First-principles data

Au3In4Bi3 (P3m1), Zn substituting for Au (next to 3 Au and 4 In), 1 in 9 by GGA-PBEsol => substitution energy 0.16 eV
B2 AlRu, manganese on the aluminum site, 1 of 16 replaced by HSE06 (remark: doubtful) => substitution energy 1.19 eV
monoclinic GaIn7P6Sb2 (Cm), aluminum on the indium site (site 4 of 5), 1 of 14 replaced by r²SCAN => substitution energy -0.48 eV
PtAg3 (Pm-3m), Fe substituting for Pt, 1 in 8 by GGA-PBEsol => substitution energy 1.35 eV
BaFe2Al9 (P6/mmm), Mn substituting for Fe, 1 in 4 by LDA (remark: doubtful) => substitution energy 0.91 eV
tetragonal Ga2NiFe (P4/mmm), aluminum on the gallium site, 1 of 16 replaced by GGA-PBEsol => substitution energy -0.54 eV
CdZn4O5 (I-4m2), Cu substituting for Cd, 1 in 5 by LDA (remark: doubtful: it includes the strain energy of another functional's geometry) => substitution energy 1.51 eV
monoclinic GeSi5C5Sn (Pm), bismuth on the tin site, 1 of 4 replaced by GGA-PBEsol => substitution energy 2.39 eV
3R-InSe, beryllium on the indium site (site 1 of 2), 1 of 14 replaced by rVV10 => substitution energy 0.53 eV
tetragonal Mo4Ta (I4/mmm), tungsten on the molybdenum site (8-fold site), 1 of 20 replaced by HSE06 (remark: doubtful: it includes the strain energy of another functional's geometry) => substitution energy -0.04 eV
Sr2Pd5Au5 (Pmmm), Na substituting for Sr (next to 6 Au and 12 Pd), 1 in 4 by MACE-MPA-0 (machine-learned potential) => substitution energy 1.96 eV
monoclinic ZrNa2Se3 (C2/m), calcium on the sodium site (site 1 of 3), 1 of 12 replaced by SOGGA (remark: doubtful: it includes the strain energy of another functional's geometry) => substitution energy -1.27 eV
orthorhombic AgMg2F5 (Cmcm), chlorine on the fluorine site (site 3 of 3), 1 of 30 replaced by r2SCAN+rVV10 (remark: doubtful: it includes the strain energy of another functional's geometry) => substitution energy 2.48 eV
Zr5Ni4Al (P4/m), Nb substituting for Zr (4-fold site), 1 in 15 by AM05 (remark: doubtful: it includes the strain energy of another functional's geometry) => substitution energy 0.63 eV
Ba3W2O9 (R-3c), Se substituting for W, 1 in 4 by AM05 (remark: doubtful: it includes the strain energy of another functional's geometry) => substitution energy 7.89 eV
tetragonal Ni2ZrSi2 (I4/mmm), rhenium on the nickel site, 1 of 10 replaced by GGA-PBEsol => substitution energy 1.48 eV
rhombohedral SnPb3Te4 (R-3m), antimony on the tellurium site (next to 3 Pb and 3 Sn), 1 of 16 replaced by PET-OMat-S (machine-learned potential) => substitution energy 0.98 eV
monoclinic NbBaP2O8 (C2/m), chlorine on the oxygen site (site 2 of 3), 1 of 24 replaced by vdW-DF-cx (remark: doubtful: it includes the strain energy of another functional's geometry) => substitution energy 3.54 eV
tetragonal ZnLa2BaO5 (I4/mcm), gold on the zinc site, 1 of 4 replaced by HSE06 (remark: doubtful: it includes the strain energy of another functional's geometry) => substitution energy 4.54 eV
GaB5P6 (P1), Hg substituting for B (site 3 of 5), 1 in 10 by PET-MAD-S 1.6 (machine-learned potential) => substitution energy 3.49 eV
hexagonal Zr3GeN2 (P63/mmc), hafnium on the zirconium site (3-fold site), 1 of 18 replaced by r2SCAN+SOC (remark: doubtful: it includes the strain energy of another functional's geometry) => substitution energy 0.20 eV
tetragonal Ru4GeSi3 (P4/mmm), gallium on the germanium site, 1 of 4 replaced by PET-OMAD-S (machine-learned potential) => substitution energy -0.48 eV
CoNi (I41/amd), Pt substituting for Co, 1 in 16 by SevenNet-0 (machine-learned potential) => substitution energy -0.26 eV
monoclinic Zn2SiO5 (Cm), copper on the zinc site, 1 of 8 replaced by MACE-MPA-0 (machine-learned potential) => substitution energy 2.28 eV